Computed values

Task: estimate the DD-PBE0 on HSE06 geometries result for La on Zr's site next to W on Hf's site in HfZrO4 (Pc) (polar orthorhombic phase, Hf and Zr in alternate (001) planes, charge -3, spin 1, about C1 symmetry, nucleus: O with 2 Zr at 2.14 to 2.22 Å, 1 W at 2.21 Å and 1 Hf at 2.24 Å, 2.21 Å from the atom with the most spin).
Answer: ¹⁷O isotropic hyperfine coupling constant -3.60 MHz, anisotropic ¹⁷O hyperfine coupling constant b (A∥ = a + 2b) 2.08 MHz, e²qQ/h for ¹⁷O 1.32 MHz and Voronoi spin population of the atom 0.073 electrons

Q: What does HSE06 hybrid DFT give for a Ga vacancy with added 3 H near the interface of pseudomorphic Al0.25Ga0.75N on GaN(0001) (4.2 Å into the Al0.25Ga0.75N from interface 1, the Ga face, (0001), of GaN against Al0.25Ga0.75N) (remark: one site in one model; this method missed its lab check)?
A: The +1/0 CTL relative to the GaN VBM is 0.50 eV.

Q: What does r2SCAN+rVV10 give for the etch step CCl4(g) → CCl3 (on 2 Ga) + Cl (on 1 Ga), where the CCl3 is held only through its Cl, with no bond from its C to the surface (CCl4 breaking its C-Cl bond) on bare GaN(10-10) (0.99 nm² cell) (remark: a structure isn't fully relaxed; so low a frequency is only rough)?
A: The lower bound on the magnitude of the TS imaginary frequency is 74 cm⁻¹.

Task: estimate the r2SCAN meta-GGA result for interstitial Ag at the Lomer edge dislocation in Ge (Fd-3m) (Burgers vector 1/2⟨110⟩, line along ⟨110⟩, glide plane (001), core structure: 5/7 ring, one defect per 16.1 Å of line) (remark: the crystal between the cell's cores is strongly sheared).
Answer: shortest interatomic distance from Ag in the bulk crystal (charge state +1) 2.60 Å and Löwdin charge of Ag in the bulk, charge state +1 0.84 e

Task: estimate the LAK on r2SCAN geometries result for an In atom (bonded to 6 O; 2.55 Å from the defect) at interstitial H (charge +1; as a hydroxyl; nearest metals In at 2.3 Å, In at 2.5 Å, In at 2.8 Å, In at 2.8 Å and In at 2.8 Å) in amorphous ternary oxide containing indium and gallium in a mole ratio of 2 to 1 (remark: such values missed their lab check, which had only other elements; a learned potential made the glass).
Answer: indium-115 quadrupolar coupling C_Q 228 MHz

Q: What does r2SCAN+rVV10 give for the reaction Se-Se + H2 → Se-H + H-Se of one molecule with one Se-Se bond in As<sub>2</sub>Se<sub>3</sub> in the amorphous state (at one 2.37 Å bond picked for a low transition state, with the attacked Se bonded to 1 Se and 1 As, and the leaving Se to 1 Se and 1 As at an angle of 86° to the bond, in the product) (remark: a learned potential made the glass)?
A: The r(Se_attacked···Se_leaving) is 3.12 Å, the Se–H distance (attacked atom to the molecule's attacking atom) is 1.48 Å, the distance between the molecule's attacking and transferred hydrogen atoms is 4.50 Å and the Se(leaving)–H(transferred) distance is 1.49 Å.

Task: estimate the r2SCAN+rVV10 result for a free-standing (111) film of 5 cation layers cut from polar orthorhombic (Pca21) ZrO2 (polar axis c, with 4 × (O replaced by 2 F) on each face per 46 Å² cell) (remark: not checked against measurements).
Answer: vacuum-level shift on going from the negatively to the positively polarised face -0.38 eV and change in ionization potential relative to the bare film (from the bulk VBM, averaged over both surfaces) 1.29 eV

Task: estimate the ωB97M-V with measured sublimation enthalpies and rev-vdW-DF2's formation energy of the solid result for the reaction Ti(CH3)2Cp2(g) + 11 AlH3(N(CH3)3)(g) → Al3Ti(s) + AlCp(g) + 7 AlH2(CH3)(g) + 11 N(CH3)3(g) + 9/2 H2(g) (remark: this method missed its lab check).
Answer: ΔH<sub>r</sub> at 298 K 5.11 eV

Task: estimate the r2SCAN on HSE06 geometries result for a Si–Si defect pair (Si<sub>Hf</sub>–Si<sub>Hf</sub>) in baddeleyite-type hafnium oxide (charge +1, spin 1/2, about C1 symmetry, nucleus: Si with 5 O at 1.70 to 1.89 Å, part of the defect, 1.75 Å from the atom with the most spin).
Answer: Voronoi spin population of the atom -0.007 electrons

Task: estimate the r2SCAN meta-GGA result for As at the Σ11 (332)[1-10] symmetric tilt grain boundary in bcc Mo (most stable site, one solute atom per 0.93 nm²).
Answer: nearest Mo neighbour distance from the As solute 2.52 Å, Bader charge on the As solute atom -0.94 e and atomic volume of the As solute (Voronoi) 15.7 Å^3

Task: estimate the r2SCAN meta-GGA result for a Zn atom (bonded to 5 O; 3.75 Å from the defect) at an O vacancy with one H 4.1 Å away (charge -1; as H on metal; the missing O was bonded to 1 In and 3 Zn; the metals nearest to the vacant site are In at 1.4 Å, Zn at 1.8 Å, Zn at 2.1 Å, Zn at 2.7 Å and Zn at 3.3 Å) in amorphous ternary oxide containing indium and zinc in a mole ratio of 1 to 3 (remark: not checked against measurements; a learned potential made the glass; it may ionize in a larger cell; metals trap two of the electrons, and in HSE06 such forms are almost never as stable as charge +1; without the cell's charged background, about 0.2 eV higher per unit of positive charge; with the core hole its sign may differ).
Answer: initial-state Zn 1s core-level binding energy shift relative to the Zn average in the defect-free film -0.64 eV and Zn 1s binding energy shift in the initial-state approximation, relative to the same atom without the defect 0.04 eV

Task: estimate the HSE06-D3(BJ)//r2SCAN+rVV10 result for the etch step (*Si)3SiCl + Br(g) → (*Si)2SiBrCl + *Si• (Br• breaking the Si-Si back bond) on Si(111), with one Cl on each top Si atom (1.15 nm² cell) (remark: not checked against measurements; without the halogen atom's spin-orbit coupling).
Answer: ΔE<sub>ads</sub> before reaction (negative if bound) -0.19 eV and energy change from the separated reactants to the product 0.36 eV